AlInGa4N6 [Cmm2]; PET-OMat-S (machine-learned potential) (remark: doubtful: it includes the strain energy of another functional's geometry); mixing energy relative to AlGa2N3 and InGa2N3 in the Fmm2 structure 40.92 meV atom⁻¹